Computed values

| crystal | symmetry | method | mixing energy relative to Ga4N3As and Al4N3As in the Cm structure [meV atom⁻¹] |
|---|---|---|---|
| Al3GaN3As | Cm, monoclinic | HSE06 | -28.89 |